formula; system; functional; remark; mean energy of the second-lowest minority-spin Ta d level in the conduction band (above the valence band edge) [eV]; bottom of the second-lowest minority-spin Ta d level in the conduction band (above the valence band edge) [eV]; top of the second-lowest minority-spin Ta d level in the conduction band (above the valence band edge) [eV]; filling of the second-lowest minority-spin Ta d level in the conduction band [%]; share on Ta of the second-lowest minority-spin Ta d level in the conduction band [%]
InGaZnO4 (R3m) containing 3.1×10²¹ cm⁻³ of Ta_Ga defects (25% of Ga sites); gallium and zinc occupying different crystal layers, neutral dopant superlattice, r2SCAN cell parameters of the undoped host, SOC excluded; LAK on r²SCAN geometries; "not checked against measurements; dopant states pin the Fermi level, so the carrier count is an estimate"; 5.37; 4.97; 5.75; 0.0; 60